Computed values

Crystal & Symmetry & Case & Theory & Remark & Surface energy [J/m²] & expt. \\
\hline
(11-20)-oriented VWN2 surface & P-6m2 & t_film = 8.5 Å & PET-MAD-S 1.6 (machine-learned potential) & - & 2.9 & - \\
(110)-oriented Co2Pd surface & I4/mmm & t_film = 5.6 Å & PBE & - & 1.9 & - \\
(001)-oriented tetragonal lanthanum dicarbide surface & I4/mmm & t_film = 9.8 Å & PBE+D3(BJ) & doubtful: it includes the strain energy of another functional's geometry & 1.1 & - \\
(010)-oriented Ga4AlAs5 surface & Cm & t_film = 4.1 Å & vdW-DF & doubtful: it includes the strain energy of another functional's geometry & 0.5 & - \\
galena (PbS) & Fm-3m & (110) surface, 12.5 Å film & PBE & doubtful: it includes the strain energy of another functional's geometry & 0.4 & - \\
(0001)-oriented 4H-elemental silver surface & - & t_film = 16.5 Å & SCC-DFTB (tight binding) & - & 1.1 & Ag (Fm-3m): mean surface energy = 1.14 J/m² (crystal-vapor) \\
(010)-oriented HZO surface & Cmmm & t_film = 10.4 Å & PBE & - & 1.1 & - \\
(110)-oriented LaAg2 surface & Imma & t_film = 6.0 Å & SevenNet-0 (machine-learned potential) & - & 0.8 & - \\
(10-10)-oriented niobium(IV) carbide surface & P63/mmc & t_film = 16.2 Å & PET-MAD-S 1.6 (machine-learned potential) & - & 2.8 & NbC (Fm-3m): mean surface energy = 2.35 J/m² \\
(010)-oriented Hf3CN2 surface & Immm & t_film = 6.9 Å & revPBE & doubtful: it includes the strain energy of another functional's geometry & 1.4 & - \\
Mo & Im-3m & (110) surface, 4.4 Å film & r2SCAN & doubtful: it includes the strain energy of another functional's geometry & 2.9 & Mo (Im-3m): mean surface energy = 1.96 J/m² (at melting point) \\
(001)-oriented B1 vanadium monocarbide surface & - & t_film = 4.1 Å & PBEsol & - & 1.7 & VC (Fm-3m): mean surface energy = 1.35 J/m² \\
(10-10)-oriented wurtzite cadmium(II) sulfide surface & P63mc & t_film = 7.2 Å & PBE & doubtful: it includes the strain energy of another functional's geometry & 0.3 & - \\
(110)-oriented Si3C surface & Imm2 & t_film = 6.5 Å & Tersoff (force field) & - & 2.1 & - \\
(11-20)-oriented Cu2GaAlO4 surface & P-3m1 & t_film = 4.4 Å & r²SCAN+D3(BJ)-ATM & - & 1.6 & - \\
Pd2GeSi & Pmn21 & (100) surface, 6.9 Å film & SevenNet-l3i5 (machine-learned potential) & - & 0.9 & - \\
(010)-oriented AgAlSSe surface & Cc & t_film = 8.2 Å & PBE & - & 0.4 & - \\
(11-20)-oriented titanium monophosphide surface & P63/mmc & t_film = 3.5 Å & PET-OMat-S (machine-learned potential) & - & 1.2 & - \\
(010)-oriented AgAu2 surface & Immm & t_film = 10.2 Å & PBEsol & - & 1.2 & - \\
(001)-oriented cadmium(II) oxide surface & Fm-3m & t_film = 14.1 Å & SevenNet-0 (machine-learned potential) & - & 0.5 & CdO (Fm-3m): mean surface energy = 0.5 J/m² (rough surface enthalpy from heat of dissolution of powder, heat of solution calorimetry) \\
(001)-oriented indium(I) chloride surface & Cmcm & t_film = 13.4 Å & PBE & doubtful: it includes the strain energy of another functional's geometry & 0.1 & - \\
(10-10)-oriented ScGaN2 surface & R-3m & t_film = 3.6 Å & optB88-vdW & doubtful: it includes the strain energy of another functional's geometry & 1.9 & - \\
MgCdZn2Te4 & Cm & (010) surface, 8.8 Å film & PBEsol & - & 0.3 & - \\
(10-10)-oriented molybdenum monocarbide surface & P63/mmc & t_film = 7.5 Å & PBEsol & - & 2.5 & - \\
CrNbC2 & P-6m2 & (11-20) surface, 7.3 Å film & PBE & doubtful & 2.6 & - \\
(11-20)-oriented GeSnSSe surface & R3m & t_film = 8.0 Å & PBE & doubtful: it includes the strain energy of another functional's geometry & 0.1 & - \\
(100)-oriented CuMnAs surface & P4/nmm & t_film = 7.1 Å & PBEsol & not the ground state & 1.1 & - \\
HfZrSi2 & Pmc21 & (010) surface, 5.3 Å film & PBEsol & doubtful: it includes the strain energy of another functional's geometry & 2.5 & - \\
(110)-oriented cadmium telluride surface & - & t_film = 7.0 Å & PW91 & doubtful: it includes the strain energy of another functional's geometry & 0.2 & - \\
(0001)-oriented AuAg3 surface & P63/mmc & t_film = 9.6 Å & PET-OMAD-S (machine-learned potential) & - & 1.0 & - \\
InSe & Pnnm & (010) surface, 11.1 Å film & LDA & - & 0.6 & - \\
CoCu & C2/m & (100) surface, 16.5 Å film & PBE & - & 1.5 & - \\